3R beta-CuCNS (R3m), Ti substituting for Cu, 1 in 16 by GGA-PBEsol => ΔE_sub 0.83 eV
Th3P4-type Hf3N4, nickel-on-hafnium substitution, substitution level 1/12 by BEEF-vdW => ΔE_sub 6.96 eV
V3GaC (Cmcm), Si substituting for C, 1 in 6 by PET-OMAD-S (machine-learned potential) => ΔE_sub 3.31 eV
MnGa12 (Im-3), copper-on-manganese substitution, substitution level 1/4 by r²SCAN (remark: doubtful) => ΔE_sub 0.61 eV